Al2Ga4Ag6Se5S7 in P1 / DFT-PBEsol / electron effective mass m* 0.13 m_e
InAl2Ga2BP6 in Cm / r2SCAN-L (remark: doubtful: it includes the strain energy of another functional's geometry) / E_f -0.39 eV/atom
CuMgCa in P-62m, (10-10)-oriented surface, slab thickness = 19.5 Å / hybrid DFT (HSE06) (remark: doubtful) / density of states within about 0.2 eV of the Fermi energy 0.464 states/eV per atom
AgTaS2 in P63/mmc, neutral Ta-site vacancy (VTa), 32 atoms per supercell / B3PW91 (remark: doubtful) / net spin magnetisation per cell 1 μ_B
Pd5Co in R32, substitutional Fe on the Co site (FeCo), on 1 of 4 sublattice sites / DFT (r2SCAN) / density of states within about 0.4 eV of the Fermi energy 1.050 states/eV per atom / spin polarization P close to the Fermi level -36.10 % / net spin magnetisation per cell 15.95 μ_B / maximum local spin moment 3.627 μ_B
Sn3BeRu8Cr4 in Pm-3m / MACE-MPA-0 (machine-learned potential) (remark: not the ground state) / average volume per atom 14.4 A^3/atom
NbCu2 in P6/mmm / PET-OMAD-S (machine-learned potential) / E_f 0.00 eV/atom
FeCsI4 in P1 / hybrid DFT (HSE06) / net spin magnetisation per cell 20 μ_B / maximum local spin moment 3.899 μ_B
BeH2O2 in P212121, P substituting for O (site 2 of 2), 1 in 16 / AM05 (remark: doubtful: the result may have an error that comes from the set-up or the analysis) / maximum local spin moment 0.353 μ_B
SiSTe in P21/c / vdW-DF-cx / theoretical minimum direct band gap 2.107 eV
EuCdSn in P63mc, (10-10) surface, 8.5 Å film / MACE-MPA-0 (machine-learned potential) / surface energy σ 0.83 J/m²
InP, substitutional Ir on the In site (IrIn), on 1 of 16 sublattice sites / DFT (LDA) (remark: doubtful: the moment doesn't fit the electron count, so bands are partly filled on this k-mesh) / theoretical gap between the highest occupied and lowest unoccupied levels 0.000 eV
Cd3Mg3S4Te2 in Cm, substitutional In on the Mg site (InMg) (site 1 of 3), on 1 of 9 sublattice sites / DFT-PBEsol / substitution energy E_sub 2.25 eV
KGeF2Cl in P21/m / DFT-PBEsol / theoretical bandgap energy 3.35 eV
InSeS in Cm / r2SCAN50 (remark: doubtful: it includes the strain energy of another functional's geometry) / energy of mixing ΔE_mix (reference states: InSe2 and InS2, both in space group C2/m) 16.12 meV/atom
Ag3Pt2 in P42/m, (110)-oriented surface, slab thickness = 8.9 Å / DFT (r2SCAN) / avg. NN distance rNN 2.720 angstrom / film thickness t from the outermost nuclear positions 7.833 angstrom / shortest interatomic distance d_min 2.629 angstrom
RuCr3 in P4/mmm / DFT-PBEsol / density of states within about 0.2 eV of the Fermi energy 1.015 states/eV per atom / average Fermi velocity 3.161 10⁵ m/s / spin polarization P close to the Fermi level 12.65 % / Hill shear modulus 128.8 GPa / E_VRH 334.6 GPa / C11 484.8 GPa
PtCu3 in I4/mmm, (100) surface, 5.6 Å film / GAM (remark: doubtful: it includes the strain energy of another functional's geometry) / surface energy σ 1.53 J/m²
Cu5Ge in R32, neutral N interstitial, 24-atom cell, Cu-rich / DFT (r2SCAN) (remark: doubtful: two programs disagree under PBEsol) / defect formation energy 2.17 eV
InGaSSe in Pmn21, (100) surface, 7.8 Å film / DFT-PBEsol / ionization potential (IP) 5.53 eV
Hg2La in P6/mmm, (11-20)-oriented surface, slab thickness = 7.5 Å / rev-vdW-DF2 (remark: doubtful: it includes the strain energy of another functional's geometry) / surface energy σ 0.97 J/m²
Ba2Ti3Se8 in C2/m, (110) surface, 6.6 Å film / hybrid DFT (HSE06) / ionization potential (IP) 5.07 eV
SnSSe in C2/m, 2D sheet, 2 layers thick / mTASK / ionization potential (IP) 6.51 eV
Ba8SbAs3H4 in I4mm / mBEEF (remark: doubtful: it includes the strain energy of another functional's geometry) / energy of mixing ΔE_mix (reference states: Ba2SbH and Ba2AsH, both in space group P4/nmm) 6.008 meV/atom